Computed values

Crystal & Space group & Method & Mean Bader basin volume (Sr) [Å³] & Mean Bader basin volume (Cu) [Å³] & Mean Bader basin volume (Ge) [Å³] \\
\hline
Cu9 Ge4 Sr1 & I4/mcm & r²SCAN & 18.0 & 12.7 & 17.0 \\